Calculations on a S_N-Zn_Ga pair in wurtzite GaN (charge 0, atom: Zn with 3 N at 1.97 Å and 1 S at 2.27 Å, part of the defect) with r2SCAN ΔSCF (remark: such values missed their lab check, which had only other elements) yield a core-level Zn 2p binding-energy shift (relative to Zn on Ga's site at charge -1) of 0.82 eV, an initial-state part of the Zn 2p shift (relative to Zn on Ga's site at charge -1) of 1.06 eV and a final-state (screening) part of the Zn 2p shift (relative to Zn on Ga's site at charge -1) of -0.24 eV.
With HSE06 ΔSCF on r2SCAN geometries, we obtain for a Zn atom (neighbours O at 1.95, 1.96, 2.02 and 2.05 Å; nearest metal Zn at 3.10 Å) in amorphous In-Zn oxide (In:Zn = 5:1) (defect-free, quenched sample 7) (remark: not checked against measurements; a learned potential made the glass) a core-level Zn 2p binding-energy shift (relative to its element's mean in the defect-free film) of 0.01 eV.
Calculations on a Zn atom (neighbours O at 1.91, 1.97, 2.01 and 2.05 Å; nearest metal Ga at 2.85 Å; 1.71 Å from the defect) at an O vacancy (charge +2; the missing O was bonded to 1 In, 1 Ga and 1 Zn; nearest metals Zn at 1.7 Å, Ga at 1.9 Å, In at 2.3 Å, Ga at 3.5 Å and Ga at 3.8 Å) in amorphous In-Ga-Zn oxide (In:Ga:Zn = 2:3:1) with r2SCAN ΔSCF (remark: not checked against measurements; a learned potential made the glass; without the cell's charged background, about 0.2 eV higher per unit of positive charge) yield a core-level Zn 2p binding-energy shift (relative to its element's mean in the defect-free film) of 0.59 eV.
Calculations on a Zn atom (neighbours O at 1.87, 1.91, 1.94 and 2.14 Å; nearest metal Ga at 2.76 Å) in non-crystalline Ga-Zn oxide of metal composition Ga:Zn = 2:1 (defect-free, quenched sample 4) with LAK ΔSCF on r2SCAN geometries (remark: not checked against measurements; a learned potential made the glass) yield a core-level Zn 2p binding-energy shift (relative to its element's mean in the defect-free film) of 0.25 eV.
With HSE06 ΔSCF on r2SCAN geometries, we obtain for a Zn atom (neighbours O at 1.95, 2.05, 2.12 and 2.42 Å; H at 1.74 Å; nearest metal Ga at 2.96 Å; 1.74 Å from the defect) at an O vacancy with one H 2.3 Å away (charge -1; as H on metal; the missing O was bonded to 2 Ga and 1 Zn; the metals nearest to the vacant site are Ga at 1.6 Å, Ga at 1.8 Å, Zn at 2.5 Å, Zn at 2.9 Å and Zn at 3.3 Å) in amorphous Ga-Zn oxide (Ga:Zn = 1:5) (remark: not checked against measurements; a learned potential made the glass; metals trap two of the electrons, and in HSE06 such forms are almost never as stable as charge +1; without the cell's charged background, about 0.2 eV higher per unit of positive charge) a core-level Zn 2p binding-energy shift (relative to its element's mean in the defect-free film) of -0.05 eV.
Calculations on a Zn atom (neighbours O at 1.97, 2.02 and 2.03 Å; H at 1.62 Å; nearest metal Zn at 2.72 Å; 1.62 Å from the defect) at an O vacancy with one H 2.8 Å away (charge -1; as H on metal; the missing O was bonded to 3 Ga; the metals nearest to the vacant site are Ga at 1.5 Å, Ga at 1.6 Å, Ga at 2.5 Å, Zn at 3.3 Å and Zn at 3.7 Å) in non-crystalline Ga-Zn oxide of metal composition Ga:Zn = 1:2 with HSE06 ΔSCF on r2SCAN geometries (remark: not checked against measurements; a learned potential made the glass; metals trap two of the electrons, and in HSE06 such forms are almost never as stable as charge +1; without the cell's charged background, about 0.2 eV higher per unit of positive charge) yield a core-level Zn 2p binding-energy shift (relative to its element's mean in the defect-free film) of -0.31 eV.
Calculations on a Zn atom (neighbours O at 1.91, 1.99, 2.00 and 2.10 Å; nearest metal Zn at 2.84 Å) in non-crystalline In-Zn oxide of metal composition In:Zn = 1:2 (defect-free, quenched sample 4) with r2SCAN ΔSCF (remark: not checked against measurements; a learned potential made the glass) yield a core-level Zn 2p binding-energy shift (relative to its element's mean in the defect-free film) of 0.07 eV.
Calculations on a Zn atom (neighbours O at 1.95, 2.01 and 2.02 Å; H at 1.68 Å; nearest metal Zn at 2.67 Å; 1.68 Å from the defect) at interstitial H (charge -1; as H on metal; nearest metals Zn at 1.7 Å, Zn at 1.9 Å, Zn at 2.5 Å, Zn at 2.8 Å and Zn at 3.1 Å) in amorphous In-Ga-Zn-O (In:Ga:Zn = 2:1:3) with r2SCAN ΔSCF (remark: not checked against measurements; a learned potential made the glass; usually not the lowest form at this charge; includes a lasting rearrangement of the glass; without the cell's charged background, about 0.2 eV higher per unit of positive charge) yield a core-level Zn 2p binding-energy shift (relative to its element's mean in the defect-free film) of 0.06 eV.
With r2SCAN ΔSCF, we obtain for a Zn atom (with a share of the trapped electrons; neighbours O at 2.03, 2.08 and 2.09 Å; nearest metal Ga at 2.50 Å; 1.66 Å from the defect) at an O vacancy holding one H (charge -1; as H on metal; the missing O was bonded to 2 Ga and 1 Zn; nearest metals Zn at 1.7 Å, Ga at 1.7 Å, Ga at 2.1 Å, Zn at 3.4 Å and Ga at 3.5 Å) in non-crystalline Ga-Zn oxide of metal composition Ga:Zn = 1:1 (remark: not checked against measurements; a learned potential made the glass; metals trap two of the electrons; without the cell's charged background, about 0.2 eV higher per unit of positive charge) a core-level Zn 2p binding-energy shift (relative to its element's mean in the defect-free film) of 0.07 eV.
Calculations on the metal atom (of those within 4 Å) whose 1s level changes most at an O vacancy (charge +2) in amorphous In-Ga-Zn-O (In:Ga:Zn = 5:1:6) with HSE06 ΔSCF on r2SCAN geometries (remark: not checked against measurements; a learned potential made the glass; without the cell's charged background, about 0.2 eV higher per unit of positive charge; some sites include a lasting rearrangement of the glass) yield a core-level Zn 2p binding-energy shift (relative to its element's mean in the defect-free film, mean over 14 sites where that is Zn) of 0.57 eV, a core-level Zn 2p binding-energy shift (relative to its element's mean in the defect-free film, lowest of 14 sites where that is Zn) of -0.32 eV, a core-level Zn 2p binding-energy shift (relative to its element's mean in the defect-free film, highest of 14 sites where that is Zn) of 1.04 eV, a core-level Zn 2p binding-energy shift (relative to its element's mean in the defect-free film, mean over the 5 sites where it's bonded to 3 O) of 0.93 eV and a core-level Zn 2p binding-energy shift (relative to its element's mean in the defect-free film, mean over the 8 sites where it's bonded to 4 O) of 0.36 eV.
With r2SCAN ΔSCF, we obtain for a N_O-Zn_Cu pair in cuprite (Cu2O) (charge 0, atom: Zn with 1 N at 1.83 Å and 1 O at 1.86 Å, part of the defect) (remark: such values missed their lab check, which had only other elements; less sure, as charge may have moved towards the hole) a core-level Zn 2p binding-energy shift (relative to Zn on Cu's site at charge +1) of -0.81 eV and a final-state (screening) part of the Zn 2p shift (relative to Zn on Cu's site at charge +1) of -0.13 eV.
With r2SCAN ΔSCF, we obtain for a Zn atom (with a share of the trapped electrons; neighbours O at 1.98, 2.04 and 2.18 Å; nearest metal Ga at 2.61 Å; 1.67 Å from the defect) at an O vacancy (charge 0; the missing O was bonded to 1 Ga and 3 Zn; nearest metals Ga at 1.6 Å, Zn at 1.7 Å, Zn at 1.8 Å, Zn at 2.7 Å and Zn at 3.0 Å) in amorphous In-Ga-Zn-O (In:Ga:Zn = 1:3:6) (remark: not checked against measurements; a learned potential made the glass) a core-level Zn 2p binding-energy shift (relative to its element's mean in the defect-free film) of 0.27 eV.
With r2SCAN ΔSCF, we obtain for a Zn atom (neighbours O at 1.95, 1.99 and 2.03 Å; H at 1.65 Å; nearest metal Ga at 2.74 Å; 1.65 Å from the defect) at an O vacancy with one H 2.1 Å away (charge -1; as H on metal; the missing O was bonded to 2 Ga and 1 Zn; the metals nearest to the vacant site are Ga at 1.4 Å, Ga at 1.4 Å, Zn at 1.9 Å, Ga at 3.8 Å and In at 3.8 Å) in low-density a-InGaZnO4 model with ρ = 5.24 g·cm⁻³ (remark: not checked against measurements; a learned potential made the glass; metals trap two of the electrons, and in HSE06 such forms are almost never as stable as charge +1; without the cell's charged background, about 0.2 eV higher per unit of positive charge) a core-level Zn 2p binding-energy shift (relative to its element's mean in the defect-free film) of 0.03 eV.
Calculations on Au_Zn in zinc-blende ZnSe (charge -1, atom: Zn with 4 Se at 2.41 to 2.47 Å, 4.0 Å from the defect) with PBEsol ΔSCF on r2SCAN geometries (remark: such values missed their lab check, which had only other elements) yield a core-level Zn 2p binding-energy shift (relative to the perfect crystal) of -0.40 eV.
Calculations on a Zn atom (neighbours O at 1.92, 1.92, 2.03 and 2.23 Å; nearest metal In at 3.08 Å; 2.61 Å from the defect) at an O vacancy (charge +2; the missing O was bonded to 1 In, 1 Ga and 2 Zn; nearest metals In at 2.2 Å, Zn at 2.3 Å, Ga at 2.5 Å, Zn at 2.6 Å and In at 3.6 Å) in amorphous In-Ga-Zn-O (In:Ga:Zn = 3:2:1) with r2SCAN ΔSCF (remark: not checked against measurements; a learned potential made the glass; includes a lasting rearrangement of the glass; without the cell's charged background, about 0.2 eV higher per unit of positive charge) yield a core-level Zn 2p binding-energy shift (relative to its element's mean in the defect-free film) of 0.60 eV.
Calculations on a Zn atom (with a share of the trapped electrons; neighbours O at 2.01, 2.05 and 2.08 Å; nearest metal Zn at 2.44 Å; 4.5 Å from the defect) at interstitial H (charge -1; as a hydroxyl; nearest metals Zn at 2.3 Å, Zn at 2.5 Å, Zn at 2.5 Å, Zn at 2.6 Å and Zn at 2.9 Å) in amorphous In-Ga-Zn oxide (In:Ga:Zn = 1:1:4) with LAK ΔSCF on r2SCAN geometries (remark: not checked against measurements; a learned potential made the glass; metals trap two of the electrons, and in HSE06 such forms are almost never as stable as charge +1; includes a lasting rearrangement of the glass; without the cell's charged background, about 0.2 eV higher per unit of positive charge) yield a core-level Zn 2p binding-energy shift (relative to its element's mean in the defect-free film) of 0.09 eV.
Calculations on a Zn atom (neighbours O at 2.00, 2.02 and 2.08 Å; H at 1.67 Å; nearest metal Zn at 2.58 Å; 1.67 Å from the defect) at an O vacancy holding one H (charge -1; as H on metal; the missing O was bonded to 4 Zn; nearest metals Zn at 1.7 Å, Zn at 1.8 Å, Zn at 1.9 Å, Zn at 2.1 Å and Zn at 3.2 Å) in amorphous In-Zn oxide (In:Zn = 1:5) with LAK ΔSCF on r2SCAN geometries (remark: not checked against measurements; a learned potential made the glass; it may ionize in a larger cell; metals trap two of the electrons, and in HSE06 such forms are almost never as stable as charge +1; without the cell's charged background, about 0.2 eV higher per unit of positive charge) yield a core-level Zn 2p binding-energy shift (relative to its element's mean in the defect-free film) of -0.14 eV.
Calculations on a Zn atom (neighbours O at 1.90, 1.92 and 2.15 Å; H at 1.70 Å; nearest metal In at 2.88 Å; 1.7 Å from the defect) at an O vacancy holding one H (charge -1; as H on metal; the missing O was bonded to 3 In and 1 Zn; nearest metals Zn at 1.7 Å, In at 1.9 Å, In at 2.0 Å, In at 2.4 Å and Ga at 3.7 Å) in amorphous In-Ga-Zn-O (In:Ga:Zn = 2:1:1) with LAK ΔSCF on r2SCAN geometries (remark: not checked against measurements; a learned potential made the glass; it may ionize in a larger cell; metals trap two of the electrons, and in HSE06 such forms are almost never as stable as charge +1; without the cell's charged background, about 0.2 eV higher per unit of positive charge) yield a core-level Zn 2p binding-energy shift (relative to its element's mean in the defect-free film) of -0.10 eV.
Calculations on a Zn atom (neighbours O at 1.89, 1.98, 1.99 and 1.99 Å; nearest metal In at 3.03 Å) in amorphous In-Ga-Zn oxide (In:Ga:Zn = 10:1:1) (defect-free, quenched sample 7) with LAK ΔSCF on r2SCAN geometries (remark: not checked against measurements; a learned potential made the glass) yield a core-level Zn 2p binding-energy shift (relative to its element's mean in the defect-free film) of 0.33 eV.
Calculations on a Zn atom (with a share of the trapped electrons; neighbours O at 1.95, 2.02 and 2.12 Å; nearest metal Zn at 2.48 Å; 1.62 Å from the defect) at an O vacancy (charge 0; the missing O was bonded to 4 Zn; nearest metals Zn at 1.6 Å, Zn at 1.8 Å, Zn at 1.9 Å, Zn at 2.1 Å and Zn at 3.5 Å) in amorphous In-Zn oxide (In:Zn = 1:3) with r2SCAN ΔSCF (remark: not checked against measurements; a learned potential made the glass) yield a core-level Zn 2p binding-energy shift (relative to its element's mean in the defect-free film) of 0.17 eV.
Calculations on a Zn atom (bonded to 3 O at 1.81 to 1.94 Å; 2.4 Å from the defect's centre; 1.7 Å into the amorphous In3GaZn2O8 from the interface) at an O vacancy (charge +2; 0.1 Å into the amorphous HfO2 from the interface) in a stack of amorphous HfO2 on an amorphous In3GaZn2O8 substrate with r2SCAN ΔSCF on HSE06 geometries (remark: atoms' shifts narrowly missed their lab check; one small model of the interface; includes a wider rearrangement of the stack; atoms move off their sites) yield a core-level Zn 2p binding-energy shift (relative to the mean line inside the amorphous In3GaZn2O8 without the defect) of 1.03 eV.
Calculations on a Zn atom (neighbours O at 1.96, 2.00 and 2.03 Å; H at 1.64 Å; nearest metal Zn at 2.92 Å; 1.64 Å from the defect) at two interstitial H from a split H2 (charge 0; as one H on metal and a hydroxyl; the metals nearest to either H are Zn at 1.6 Å, Zn at 1.7 Å, In at 2.6 Å, Zn at 2.6 Å and In at 2.6 Å) in non-crystalline In-Zn oxide of metal composition In:Zn = 2:1 with HSE06 ΔSCF on r2SCAN geometries (remark: not checked against measurements; a learned potential made the glass) yield a core-level Zn 2p binding-energy shift (relative to its element's mean in the defect-free film) of 0.44 eV.
With r2SCAN ΔSCF, we obtain for a Zn atom (with a share of the trapped electrons; neighbours O at 1.95, 1.98 and 2.02 Å; nearest metal In at 2.63 Å; 2.2 Å from the defect) at an O vacancy holding one H (charge -1; as H on metal; the missing O was bonded to 1 In, 1 Ga and 1 Zn; nearest metals Ga at 1.7 Å, In at 2.0 Å, Zn at 2.2 Å, Ga at 3.2 Å and Ga at 3.7 Å) in amorphous In-Ga-Zn-O (In:Ga:Zn = 1:4:1) (remark: not checked against measurements; a learned potential made the glass; metals trap two of the electrons, and in HSE06 such forms are almost never as stable as charge +1; without the cell's charged background, about 0.2 eV higher per unit of positive charge) a core-level Zn 2p binding-energy shift (relative to its element's mean in the defect-free film) of -0.02 eV.
Calculations on a Zn atom (neighbours O at 2.01, 2.03 and 2.07 Å; H at 1.73 Å; nearest metal Zn at 3.06 Å; 1.73 Å from the defect) at an O vacancy holding one H (charge -1; as H on metal; the missing O was bonded to 1 In and 2 Zn; nearest metals Zn at 1.7 Å, In at 1.9 Å, Zn at 2.0 Å, Zn at 3.1 Å and Zn at 3.4 Å) in non-crystalline In-Zn oxide of metal composition In:Zn = 1:1 with HSE06 ΔSCF on r2SCAN geometries (remark: not checked against measurements; a learned potential made the glass; it may ionize in a larger cell; metals trap two of the electrons, and in HSE06 such forms are almost never as stable as charge +1; without the cell's charged background, about 0.2 eV higher per unit of positive charge) yield a core-level Zn 2p binding-energy shift (relative to its element's mean in the defect-free film) of 0.23 eV.
Calculations on a Zn_Ga-Va_As pair in CuAu-I ordered InGaAs2 (P-4m2) (In and Ga in alternate (001) planes (the real alloy is mostly random), charge 0, atom: Zn with 3 As at 2.39 to 2.40 Å, part of the defect) with PBEsol ΔSCF on r2SCAN geometries (remark: such values missed their lab check, which had only other elements; one k-point can split like atoms by about 0.3 eV) yield a core-level Zn 2p binding-energy shift (relative to Zn on Ga's site at charge -1) of 0.62 eV.
Calculations on a Zn atom (bonded to 4 O at 2.00 to 2.05 Å; bonded to the added O; 5.9 Å into the amorphous InGa3Zn2O8 from the interface) at interstitial O (charge -2; 6.5 Å into the amorphous InGa3Zn2O8 from the interface) in a stack of amorphous Al2O3 on an amorphous InGa3Zn2O8 substrate with HSE06 ΔSCF (remark: atoms' shifts narrowly missed their lab check; one small model of the interface; includes a wider rearrangement of the stack; atoms move off their sites) yield a core-level Zn 2p binding-energy shift (relative to the mean line inside the amorphous InGa3Zn2O8 without the defect) of -0.04 eV.
Calculations on a Zn atom (with a share of the trapped electrons; neighbours O at 1.97, 1.98 and 2.19 Å; nearest metal In at 2.62 Å; 2.77 Å from the defect) at interstitial H (charge -1; as a hydroxyl; nearest metals Zn at 2.4 Å, Ga at 2.4 Å, In at 2.7 Å, Zn at 2.8 Å and Zn at 2.8 Å) in amorphous In-Ga-Zn-O (In:Ga:Zn = 1:3:2) with r2SCAN ΔSCF (remark: not checked against measurements; a learned potential made the glass; metals trap two of the electrons, and in HSE06 such forms are almost never as stable as charge +1; without the cell's charged background, about 0.2 eV higher per unit of positive charge) yield a core-level Zn 2p binding-energy shift (relative to its element's mean in the defect-free film) of -0.05 eV.
With PBEsol ΔSCF on r2SCAN geometries, we obtain for a Cu_Zn-Li_i pair in B4 ZnO (charge 0, atom: Zn with 4 O at 1.93 to 2.06 Å and 1 Cu at 2.42 Å, 2.4 Å from the defect) (remark: such values missed their lab check, which had only other elements) a core-level Zn 2p binding-energy shift (relative to the perfect crystal) of 0.16 eV.
Calculations on a Zn atom (neighbours O at 1.85, 1.97 and 2.10 Å; H at 1.67 Å; nearest metal In at 3.03 Å; 1.67 Å from the defect) at an O vacancy holding one H (charge +1; as H on metal; the missing O was bonded to 2 In and 2 Zn; nearest metals Zn at 1.7 Å, In at 2.2 Å, In at 2.5 Å, Zn at 2.7 Å and Ga at 3.2 Å) in amorphous In-Ga-Zn oxide (In:Ga:Zn = 1:1:2) with HSE06 ΔSCF on r2SCAN geometries (remark: not checked against measurements; a learned potential made the glass; without the cell's charged background, about 0.2 eV higher per unit of positive charge) yield a core-level Zn 2p binding-energy shift (relative to its element's mean in the defect-free film) of 0.46 eV.